Computed values

Within r²SCAN, an interfacial N dangling bond backed by three Ga, with F added, in HfO<sub>2</sub>/GaN(0001) (distance from interface 2 1.2 Å, within GaN, (000-1) N-face in contact with HfO<sub>2</sub>) (remark: one site in one model; the site was built around H, so may be tight; a lower structure may be missing; the passivant doesn't stay bonded at the defect; the defect moves or rebonds away from this site; its depth differs with its charge; not checked against measurements) is found to have a binding energy (positive if bound) relative to interstitial F 5.1 Å into the GaN, Fermi level at mid-gap of GaN of 2.43 eV and a binding energy of F (positive for bound) referenced to the F interstitial 5.1 Å deep in GaN, E<sub>F</sub> at the conduction-band minimum of GaN of 2.43 eV.